Simulation summary

When C16 Cs4 Hg1 (#164) is calculated with PBEsol, the formation energy is -0.07 eV per atom.
When Al1 In3 S1 Se5 (#6) is calculated with r2SCAN, the density is 4.96 g/cm³, the energy above competing phases is 45 meV/atom and the cohesive energy is 3.41 eV/atom.
We ran DD-r²SCANH with spin-orbit coupling on C4 O4 Rb1 Tl1 (#8) and found that its calculated band gap is 4.65 eV.
We ran HSE06 with spin-orbit coupling on Bi2 Se2 Te1 (#160) and found that its excess of the least direct gap over the band gap with spin-orbit coupling in HSE06 is 0.04 eV and its valley splitting of the valence edge in HSE06 is 0.000 meV.
When Cl4 Cs2 Se1 Zr1 (#123) is calculated with r2SCAN, the formation energy is -2.15 eV per atom.
We ran r2SCAN on Cl6 Te1 Tl2 (#225) and found that its density-of-states mass of the electrons is 1.537 mₑ, its electron mass in the lightest direction is 0.591 mₑ, its electron mass in the heaviest direction is 0.591 mₑ, its electrons' distance to the next band at their edge is 1.10 eV, its density-of-states mass of the holes is 10.128 mₑ and its hole mass in the lightest direction is 2.809 mₑ.
We ran r2SCAN on B4 Cr1 Lu1 (#55) and found that its mean linear thermal expansion at 300 K in the full quasi-harmonic approximation by r2SCAN is 6.0 10⁻⁶/K and its share of the positive part of the expansion at 300 K that modes with a negative Grüneisen parameter cancel, by r2SCAN is 0.0 %.
When Cu1 Na1 O2 (#12) is calculated with HSE06, the calculated band gap is 2.52 eV.
When SrPdSi (P213) is calculated with r2SCAN, the width of the hyperbolic range of photon energy is 0.00 eV, the chroma C* is 2, the lightness L* is 77, the redness a* is -2, the yellowness b* is -1 and the least plasma energy over polarisations is 2.56 eV.
We ran r2SCAN on As1 Se3 Tl3 (#160) and found that its electronic permittivity by r2SCAN is 10.58.
We ran r2SCAN on O1 Si3 Zr5 (#193) and found that its phonon-limited resistivity at 300 K along the best direction in r2SCAN is 30.71 μΩ cm, its ratio of the highest to the lowest resistivity by direction in r2SCAN is 2.67, its phonon-limited resistivity at 77 K by Ziman's formula in r2SCAN is 5.97 μΩ cm, its rise of the phonon-limited resistivity with temperature at 300 K in r2SCAN is 0.389 % per K, its Drude lifetime of the electrons at 300 K in r2SCAN is 11.2 fs and its plasma energy in r2SCAN is 2.89 eV.
We ran r²SCAN+D4 on B1 N9 (#146) and found that its volume is 16.4 Å³ per atom.
When Pd1 Pt2 Ta1 (#59) is calculated with r2SCAN, the formation energy is -0.72 eV per atom.
When Br3 H1 K4 (#221) is calculated with HSE06, the calculated least direct gap is 4.78 eV.
We ran HSE06 on PbHgP2Se6 (Pc) and found that its calculated band gap is 2.04 eV.
We ran HSE06 on rock-salt BaTe (Fm-3m) and found that its calculated band gap is 2.33 eV.
We ran r²SCAN+rVV10 on Ge1 Te1 (#26) and found that its net magnetic moment is 0.00 μB per atom.
We ran r²SCAN+U on bixbyite-type Cr<sub>2</sub>O<sub>3</sub> and found that its net magnetic moment is 1.20 μB per atom.
We ran r²SCAN with the coupling to phonons on Li7In (Fm-3m) and found that its Sommerfeld coefficient γ in r2SCAN is 12.80 mJ/(mol K²).
We ran vdW-DF3-opt2 on PbBi2CdO6 (R-3) and found that its calculated band gap is 1.67 eV.
When Au3 Rb1 Se2 (#164) is calculated with r²SCAN, of the electrons alone, the refractive index is 2.428.
When P1 Ta2 (#58) is calculated with r2SCAN, the density is 13.76 g/cm³, the energy above competing phases is -29 meV/atom, the cohesive energy is 7.25 eV/atom and the states at Fermi level is 0.39 per eV per atom.
When K2 Mo5 S6 Ta1 (#6) is calculated with r²SCAN+rVV10, from the Fermi surface, the mean plasma frequency is 1.93 eV.
When Au1 Ba6 In1 N2 (#8) (pair: Au In) is calculated with a learned potential, in random cells that it relaxed and DFT didn't, the ordering energy by a learned potential, in cells that it relaxed and DFT didn't is -2 meV per atom.